With r²SCAN, we obtain for C₄Hf₅Pb₂ [P3̄m1, no. 164] a density of 12.06 g/cm3, a formation energy with respect to competing phases of 47 meV atom⁻¹, a cohesive energy of 7.00 eV per atom and a DOS at EF of 0.27 per eV per atom.